formula, space group, case, functional, remark, result
ZrN, "Fm-3m, #225", W substituting for Zr at the cation-centred (111) coherent twin boundary, r2SCAN meta-GGA, -, Bader charge of W at the site nearest the fault plane 1.25 e; nearest-neighbor distance of W on the site nearest the fault plane 2.27 Å; Bader charge of W far from the fault 1.37 e; nearest-neighbor distance of W far from the fault 2.274 Å; relaxation volume at a bulk-like site far from the fault plane -4.4 Å3
wurtzite ZnO, -, "P_O defect, N↑ − N↓ equivalent to 1 μB at q = 0 and 0 μB at q = -1", r2SCAN meta-GGA, "from an extrapolated curve; such barriers missed their lab check, and real ones can be far lower", classical barrier for hole capture at charge state -1 (configuration-coordinate diagram) 0.13 eV